When the gas-phase reaction Fe(dmbd)(CO)3 → Fe(CO)3 + dmbd (dmbd: 2,3-dimethylbutadiene) is calculated with CCSD(T)//PBE0-D3(BJ) (remark: not checked against measurements; a large T1 diagnostic), the enthalpy of bond dissociation at 298 K is 326.9 kJ mol⁻¹. We ran CCSD(T)//PBE0-D3(BJ) on the gas-phase reaction YCl2(NCO) → YCl2 + NCO (remark: not checked against measurements) and found that its enthalpy of bond dissociation at 298 K is 514.6 kJ mol⁻¹. When the gas-phase reaction Ge(acac)2 → Ge(acac) + acac (acac: acetylacetonato) is calculated with ωB97M-V//PBE0-D3(BJ) (remark: not checked against measurements), the enthalpy of bond dissociation at 298 K is 348.6 kJ mol⁻¹, the ΔG_rxn at 298 K and 1 bar is 289 kJ mol⁻¹, the ΔG_rxn at 500 K and 1 bar is 246 kJ mol⁻¹ and the ΔG_rxn at 700 K and 1 bar is 203 kJ mol⁻¹. When the gas-phase reaction ZnMe(NSi2H6) → ZnMe + NSi2H6 (NSi2H6: disilylamido) is calculated with ωB97M(2)//PBE0-D3(BJ) (remark: not checked against measurements), the enthalpy of bond dissociation at 298 K is 409.4 kJ mol⁻¹.